Q: What does PBEsol + dilute-defect thermodynamics give for the Al-W compound Al5W (No. 182) (off-stoichiometric, +0.2 at.% Al) (remark: the same calculation in r2SCAN missed its lab check on diffusion in compounds; a lower path may exist)?
A: The Q_eff ⊥ c (300 °C, W antisite-vacancy pair, formation + migration) is 6.33 eV and the effective activation energy for divacancy-mediated diffusion in the basal plane at 300 °C (formation + migration) is 5.88 eV.